Simulation summary

We ran r²SCAN+U and HSE06 on V3O5F (No. 31) and found that its static dielectric constant is 23.0.
We ran r2SCAN on Ge2OF5 (No. 12) and found that its electron Frohlich coupling is 4.57, its electron polaron binding is 217 meV, its electron polaron mass is 1.9 m_e, its hole Frohlich coupling is 10.8 and its mean longitudinal polar phonon is 44 meV.
When Ge4SiS6 (Cc) is calculated with r²SCAN + spin-orbit coupling, the undoped Seebeck coefficient (best conducting, 900 K) is -654 μV/K, the undoped Seebeck coefficient (second, 900 K) is -160 μV/K and the undoped Seebeck coefficient (third, 900 K) is 184 μV/K.
When conduction electrons in ordered MgTe0.5Se0.5 (No. 8) is calculated with HSE06 + spin-orbit coupling, the Seebeck coefficient at 300 K (doping 1e+18 per cm³) is -289 μV/K, the Seebeck coefficient at 300 K (doping 1e+19 per cm³) is -118 μV/K and the Seebeck coefficient at 300 K (doping 1e+20 per cm³) is -32 μV/K.
When NaFe(SeO4)2 (C2/m) is calculated with r²SCAN+U, the isochoric specific heat at 298 K is 0.604 J/(g K).
When Cu2SiSe3 (No. 36) is calculated with r2SCAN, the switching barrier upper bound is 200 meV/atom, the polar well depth upper bound is 200 meV/atom, the ideal switching field upper bound is 38.1 MV/cm and the non-polar reference's energy above the crystal is 200 meV/atom.
When BaCaO2 (Pnma) is calculated with r2SCAN, the rms displacement at 298 K (O, a) is 0.093 Å, the rms displacement at 298 K (O, b) is 0.106 Å and the rms displacement at 298 K (O, c) is 0.095 Å.
When the N 1s core level of ordered Ga0.125Al0.875N (No. 8) is calculated with HSE06, the binding energy from the valence band top is 393.92 eV.
We ran r²SCAN + spin-orbit coupling on conduction electrons in InSiTe (No. 166) (remark: The undoped crystal's own electrons and holes change the coefficient by 10 μV/K or more up to 10¹⁸ per cm³ at 600 K and up to 10¹⁹ at 900 K, and the second set's often at heavier doping and lower temperature too. Those values hang on the gap, and on giving electrons and holes the same relaxation time. r2SCAN usually makes a gap too narrow. HSE06 gives these bands a gap of 0.78 eV) and found that its Seebeck coefficient at 900 K (doping 1e+18 per cm³) is -209 μV/K, its Seebeck coefficient at 900 K (doping 1e+19 per cm³) is -392 μV/K, its Seebeck coefficient at 900 K (doping 1e+20 per cm³) is -246 μV/K and its Seebeck coefficient at 900 K (doping 1e+21 per cm³) is -100 μV/K.
When holes in Ge2TeS (P21/m) is calculated with r²SCAN + spin-orbit coupling (remark: The undoped crystal's own electrons and holes change the coefficient by 10 μV/K or more up to 10¹⁸ per cm³ at 600 K and up to 10¹⁹ at 900 K, and the second set's often at heavier doping and lower temperature too. Those values hang on the gap, and on giving electrons and holes the same relaxation time. r2SCAN usually makes a gap too narrow. HSE06 gives these bands a gap of 0.83 eV), the Seebeck coefficient at 600 K (doping 1e+18 per cm³) is 574 μV/K, the Seebeck coefficient at 600 K (doping 1e+19 per cm³) is 402 μV/K, the Seebeck coefficient at 600 K (doping 1e+20 per cm³) is 242 μV/K and the Seebeck coefficient at 600 K (doping 1e+21 per cm³) is 96 μV/K.
We ran r2SCAN on GaCdPS (No. 160) and found that its highest mode slope is 6.1 cm-1/GPa, its highest mode Gruneisen parameter is 1.28, its least Gruneisen parameter of modes from 50 cm-1 is -1.6 and its bulk modulus is 72 GPa.
When ZnCa2P2 (No. 36) (evaluated at temperature T = 600 K) is calculated with r2SCAN, the lattice thermal conductivity within one 100 nm grain (a) is 1.8 W/(m K), the lattice thermal conductivity within one 100 nm grain (b) is 0.90 W/(m K) and the lattice thermal conductivity within one 100 nm grain (c) is 1.2 W/(m K).